According to DFT-r2SCAN, AuBiO2 (space group C2/m) has an effective mass of electrons of 0.33 m_0.
At the rev-vdW-DF2 level, Rb2SrCd2S4 (space group C2/m) (remark: doubtful: it includes the strain energy of another functional's geometry) shows a ΔH_f of -1.3 eV atom⁻¹.
At the DFT-r2SCAN level, TiRhCo2 (space group I4/mmm) (pressurized to 4.5 GPa) shows a lowest zone-center optical phonon frequency (negative if imaginary) of 152.7 cm⁻¹.
At the DFT-PBEsol level, CaBi2S2O2 (space group Cm) shows an incompressibility of 25 GPa.
According to TASK, GaB4As3PSb (space group P1) (uniaxial strain ε = -1.6% along [100]) has a computed band-gap energy of 1.3 eV.
According to DFT-HSE06, Hf2ZrSiO8 (space group I-42m) has an average volume per atom of 11 A^3/atom.
According to DFT (LDA), InAlN2 (space group Pmm2) has an average volume per atom of 13 A^3/atom.
According to PET-OMat-S (machine-learned potential), W4GaGeC2 (space group P-6m2) has an incompressibility of 204 GPa.
At the GFN1-xTB (tight binding) level, 1T-tungsten disulfide shows an electronic density of states near the Fermi level (within about 0.4 eV) of 0.414 states/eV per atom and a frequency of the highest optical mode at Γ in the computed cell of 396.0 cm⁻¹.
According to HISS, NiAuBi3 (space group P21/m) has an average volume per atom of 25 A^3/atom.
According to DFT-PBEsol, Ba3AsCl3 (space group Pm-3m) has an incompressibility of 31 GPa.
According to DFT-PBEsol, Be6S5O (space group P31m) has a hole conductivity effective mass (directional harmonic mean) of 0.579 m_0, a frequency of the highest optical mode at Γ in the computed cell of 677.3 cm⁻¹, an alloy formation enthalpy from the P63mc parent compounds BeO and BeS of 90.08 meV per atom, a Hill shear modulus of 72.46 GPa, a Young's modulus (Voigt–Reuss–Hill average) of 177.9 GPa and a Poisson's ratio (Hill) of 0.228.